Computed values

crystal & case & functional & remark & result \\
\hline
reaction Rh(EtCp)(cod)* + O* → Rh(cyclo[CCH2CH2CHCHCH2CH2CH])(EtCp)* + OH* on Rh(211) & cod: 1,5-cyclooctadiene & harmonic transition-state theory on rev-vdW-DF2 & this method missed its lab check on barriers; an adsorbate's ring lies on the surface, and has nearly left its metal & common logarithm of the rate constant of the forward reaction in s⁻¹ per site, at 200 °C and unit coverages 6.1; common logarithm of the rate constant of the forward reaction in s⁻¹ per site, at 300 °C and unit coverages 7.3; common logarithm of the rate constant of the forward reaction in s⁻¹ per site, at 400 °C and unit coverages 8.2; log10 of the reverse reaction rate per site in s⁻¹ at unit coverages and 300 °C 2.0 \\
CH* → C* + H* on O-precovered Ir(111) (9.7 O atoms/nm²) & A = 1.03 nm² & harmonic transition-state theory on r2SCAN+rVV10//rev-vdW-DF2 & the same calculation in rev-vdW-DF2 missed its lab check on clean surfaces' barriers; the layer rearranges into a higher form than its reference, and a lower one may exist; the barrier may be too high, as the path starts above the reactants' lowest state; the search may have missed a lower arrangement of the layer & log10 of the forward rate coefficient in s⁻¹ at 200 °C -2.3; log10 of the forward rate coefficient in s⁻¹ at 300 °C 0.4; log10 of the forward rate coefficient in s⁻¹ at 400 °C 2.4; log10 of the reverse reaction rate per site in s⁻¹ at unit coverages and 300 °C 12.4 \\
transfer of the cyclo-C(CHCH3)CHCHCHCH ligand from the Ru adatom of Ru(cyclo-C(CHCH3)CHCHCHCH)* to the Ru(10-11) surface & - & harmonic transition-state theory on r2SCAN+rVV10//rev-vdW-DF2 & the same calculation in rev-vdW-DF2 missed its lab check on barriers; an adsorbate's ring lies on the surface, and has nearly left its metal & log10 of the forward rate coefficient in s⁻¹ at 200 °C 10.3; log10 of the forward rate coefficient in s⁻¹ at 300 °C 10.7; log10 of the forward rate coefficient in s⁻¹ at 400 °C 11.1 \\
reaction Mo((CH3)3CN)2(N(CH3)2)2* → Mo((CH3)3CN)(N(CH3)2)2* + (CH3)3CN* on Mo(110) precovered with 2.3 (CH3)3CN per nm² & A = 1.75 nm² & harmonic transition-state theory on rev-vdW-DF2 & this method missed its lab check on clean surfaces' barriers; may be too fast, as any rise to the separated fragments isn't counted & log10 of the forward rate coefficient in s⁻¹ at 200 °C 2.2; log10 of the forward rate coefficient in s⁻¹ at 300 °C 4.1; log10 of the forward rate coefficient in s⁻¹ at 400 °C 5.4 \\